Simulation summary

HSE06+D3(BJ) predicts that a zinc substitutional on gallium (Zn_Ga) (site 1 of 6) in ordered GaTe₀.₅S₀.₅ (No. 8) (1 in every 18 substituted) has a substitution energy E_sub of 0.84 eV. PBEsol gives Ta substituting for Cr in C11b Cr2Al (I4/mmm) (1 in 18) a substitution energy E_sub of 0.76 eV. r2SCAN predicts that a titanium substitutional on niobium (Ti_Nb) (site 2 of 4) in VNb₄O₁₂ (No. 1) (1 in every 8 substituted) has a substitution energy E_sub of -0.32 eV. rSCAN gives a scandium substitutional on gallium (Sc_Ga) in alpha-AgGaO₂ (No. 166) (1 in every 7 substituted) (remark: doubtful: it includes the strain energy of another functional's geometry) a substitution energy E_sub of -3.93 eV. r2SCAN gives Pb substituting for Mg in MgTi3C (Pm-3m) (1 in 7) a substitution energy E_sub of -1.14 eV. r2SCAN+D3(BJ) gives As substituting for S (site 2 of 7) in TiSn3S7Te (P3m1) (1 in 21) a substitution energy E_sub of 2.10 eV. r2SCAN predicts that a nitrogen substitutional on carbon (N_C) in YScCS (No. 186) (1 in every 8 substituted) has a substitution energy E_sub of -2.53 eV. TM gives Cd substituting for Ir in NbIr (P4/mmm) (1 in 16) (remark: doubtful: it includes the strain energy of another functional's geometry) a substitution energy E_sub of 1.53 eV. SevenNet-l3i5 (machine-learned potential) predicts that Cd substituting for Sb in Sb2Te3 (Fdd2) (1 in 12) has a substitution energy E_sub of -0.47 eV. r2SCAN predicts that a lead substitutional on strontium (Pb_Sr) in Sr₆TaO₈ (No. 225) (1 in every 12 substituted) has a substitution energy E_sub of 2.32 eV. r2SCAN predicts that a lead substitutional on vanadium (Pb_V) in V₃Co (No. 223) (1 in every 24 substituted) has a substitution energy E_sub of 2.34 eV. r2SCAN gives a lead substitutional on indium (Pb_In) (10-fold site) in NiIn₅ (No. 140) (1 in every 20 substituted) a substitution energy E_sub of 0.58 eV. r2SCAN gives a gallium substitutional on zinc (Ga_Zn) (site 1 of 3) in Cu₆Zn₃Sn₃S₈Se₄ (No. 8) (1 in every 6 substituted) a substitution energy E_sub of 0.77 eV. LDA predicts that a chlorine substitutional on sulfur (Cl_S) in In₆Se₅S (No. 156) (1 in every 4 substituted) (remark: doubtful: it includes the strain energy of another functional's geometry) has a substitution energy E_sub of 0.49 eV. r2SCAN+D3(BJ) predicts that Si substituting for Ga (site 1 of 3) in InGa5P4As2 (C222) (1 in 10) (remark: doubtful) has a substitution energy E_sub of 1.63 eV. PET-OMat-S (machine-learned potential) gives a lead substitutional on cobalt (Pb_Co) in C15 NbCo₂ (No. 227) (1 in every 16 substituted) a substitution energy E_sub of 2.19 eV. PBEsol predicts that Li substituting for Zn in La2Rh4ZnGa3 (P-4m2) (1 in 4) has a substitution energy E_sub of 0.41 eV. SevenNet-0 (machine-learned potential) gives a bismuth substitutional on selenium (Bi_Se) (next to 1 Ba, 3 Sn and 2 Sr) in ordered Ba₀.₅Sr₀.₅SnSe₂ (No. 10) (1 in every 16 substituted) a substitution energy E_sub of 1.48 eV. PBEsol predicts that a lead substitutional on tin (Pb_Sn) (site 1 of 3) in ordered Sn₀.₃Ge₀.₆Si₀.₁ (No. 8) (1 in every 9 substituted) has a substitution energy E_sub of 0.63 eV. r2SCAN gives a ruthenium substitutional on iridium (Ru_Ir) in LaIrO₄ (No. 14) (1 in every 4 substituted) (remark: doubtful: the cells may be in different spin or electronic states, so their differences needn't come from the stated change) a substitution energy E_sub of -1.65 eV. r2SCAN predicts that Co substituting for Si in chalcopyrite MgSiAs2 (I-42d) (1 in 10) has a substitution energy E_sub of 2.00 eV. PBEsol predicts that an iron substitutional on palladium (Fe_Pd) in Sc₂Pd₂Ag (No. 127) (1 in every 12 substituted) (remark: doubtful) has a substitution energy E_sub of 1.64 eV. vdW-DF3-opt1 gives Mo substituting for Hf in HfS3 (P21/m) (1 in 8) (remark: doubtful: it includes the strain energy of another functional's geometry) a substitution energy E_sub of 3.46 eV. r2SCAN gives Pd substituting for Au (site 2 of 5) in Au14ZnIn (P4/mmm) (1 in 28) a substitution energy E_sub of -0.32 eV.